Q: What does GGA-PBEsol give for Ni₃V (space group #194)?
A: The elastic tensor component C33 is 438.9 GPa, the elastic tensor component C44 is 75.64 GPa, the Poisson's ratio from the Hill-averaged bulk and shear moduli is 0.308, the polycrystalline longitudinal sound velocity is 6.630 km/s, the shear sound speed (polycrystalline) is 3.494 km/s and the elastic Debye temperature θD is 526.6 K.

Q: What does TPSS give for Ge₂Ir₃Sc₃Si (space group #157)?
A: The density of states within about 0.4 eV of the Fermi energy is 0.336 states/eV per atom.

Task: estimate the HSE result for LaAu2 (space group Imma).
Answer: calculated band-gap energy 0.00 eV

Q: What does WC give for a (10-10)-oriented Mo₃Nb₂W₄ surface (space group #164) (film thickness 7.8 Å)?
A: The density of states within about 0.2 eV of the Fermi energy is 0.862 states/eV per atom.